mBEEF run on ordered Cd₂SnSe₀.₅Te₂.₅ (P3m1), same cell size and shape as Pb₄Sn₂SeTe₅ finished: theoretical electronic band gap = 0.38 eV